Computed values

| formula | space group | system | theory | remark | result |
|---|---|---|---|---|---|
| W₃MoRu₂ | P4/mmm, #123 | - | TM | - | DOS within ~0.2 eV of E_F 1.166 states/eV per atom |
| La₂PtAl₃ | R3̄m, #166 | at p = 0.5 GPa | HSEsol | - | DOS within ~0.2 eV of E_F 0.427 states/eV per atom |
| Hf₄CN₃ | Cmmm, #65 | lattice fixed to that of Ti₄CN₃ | r2SCAN+SOC | - | DOS within ~0.2 eV of E_F 0.214 states/eV per atom |
| VMo₆ | R3̄m, #166 | - | DFT-r2SCAN | - | DOS within ~0.2 eV of E_F 0.498 states/eV per atom |
| MnGa2In6 | P-62m | - | DFT-PBEsol | doubtful: it relaxed to a cell whose proportions differ from the given one's by over 8% | DOS within ~0.2 eV of E_F 0.556 states/eV per atom; spin polarization near the Fermi level -45.32 %; maximum local spin moment 3.263 Bohr magnetons |
| Zr2Pt3Al | R-3m | - | rMS-RPBEl | - | DOS within ~0.2 eV of E_F 1.002 states/eV per atom |
| Ni2Al | Cmc21 | at 2.5 GPa | r2SCAN-L | - | DOS within ~0.2 eV of E_F 0.740 states/eV per atom |
| Hf2TaVC4 | I4/mmm | - | DFT-PBEsol | - | DOS within ~0.2 eV of E_F 0.395 states/eV per atom; G_Hill 202.4 GPa; VRH Young's modulus 489.1 GPa; elastic stiffness constant C11 609.7 GPa; elastic stiffness constant C12 115.5 GPa; elastic stiffness constant C13 121.2 GPa |
| ScZrN₂ | P4/mmm, #123 | -1% [110] uniaxial strain | DFT-r2SCAN | - | DOS within ~0.2 eV of E_F 0.213 states/eV per atom; average v_F 8.994 10⁵ m/s; strain energy 1.774 meV/atom; uniaxial stress (+ tensile, − compressive) -4.917 GPa |
| Au₃InSnBi | R3, #146 | - | optB88-vdW | - | DOS within ~0.2 eV of E_F 0.412 states/eV per atom |
| SrAg₄In | F4̄3m, #216 | lattice fixed to that of SrPt₄In | DFT-PBEsol | - | DOS within ~0.2 eV of E_F 0.455 states/eV per atom; directionally averaged bare plasma frequency 4.912 eV; orientationally averaged ρλ figure of merit 13.21 10⁻¹⁶ Ω m² |
| BaPd | R3̄m, #166 | - | DFT-r2SCAN | doubtful | DOS within ~0.2 eV of E_F 0.587 states/eV per atom; average v_F 2.558 10⁵ m/s; directionally averaged bare plasma frequency 1.995 eV; c-axis Drude plasma frequency 2.173 eV |
| HfRuPdGa | I-4m2 | - | DFT (LDA) | - | DOS within ~0.2 eV of E_F 0.279 states/eV per atom; average v_F 6.666 10⁵ m/s |
| Au₃AgZn₄ | R3̄m, #166 | at p = 20 GPa | DFT-r2SCAN | - | DOS within ~0.2 eV of E_F 0.213 states/eV per atom |
| Sc₄As₃Se | Cmmm, #65 | - | DFT-PBEsol | - | DOS within ~0.2 eV of E_F 0.241 states/eV per atom |
| TiNbWAl | P4mm, #99 | at p = 5 GPa | revTPSS | - | DOS within ~0.2 eV of E_F 0.551 states/eV per atom; average v_F 2.889 10⁵ m/s |
| NbPt₂SSe₅ | P3m1, #156 | - | DFT-r2SCAN | - | DOS within ~0.2 eV of E_F 0.275 states/eV per atom |
| MgZr₂Ga | P4/mmm, #123 | - | SG4 | - | DOS within ~0.2 eV of E_F 0.779 states/eV per atom |
| RuPt | P4/mmm, #123 | +5.4% shear deformation between [100] and [001] | vdW-DF3-opt2 | - | DOS within ~0.2 eV of E_F 1.405 states/eV per atom; average v_F 4.611 10⁵ m/s; strain energy 28.28 meV/atom; shear stress τ 11.28 GPa |
| L10 AuCu | P4/mmm, #123 | - | DFT (LDA) | - | DOS within ~0.2 eV of E_F 0.263 states/eV per atom; average v_F 10.92 10⁵ m/s |
| Zr₂S | P3̄m1, #164 | - | DFT-HSE06 | - | DOS within ~0.2 eV of E_F 0.270 states/eV per atom; average v_F 4.727 10⁵ m/s |
| β-PdCu | - | -1.5% biaxial strain in (111), no Poisson relaxation | DFT (LDA) | - | DOS within ~0.2 eV of E_F 0.950 states/eV per atom; average v_F 3.205 10⁵ m/s; strain energy 9.083 meV/atom; half-trace of the in-plane stress tensor (compression negative) -7.858 GPa |
| CsReCl₆ | R3̄, #148 | - | r2SCAN+D3(BJ)-ATM | - | DOS within ~0.2 eV of E_F 0.552 states/eV per atom; spin polarization near the Fermi level 100 %; maximum local spin moment 1.410 Bohr magnetons |
| V2CSn MAX phase | P63/mmc | - | DFT-HSE06 | - | DOS within ~0.2 eV of E_F 0.442 states/eV per atom |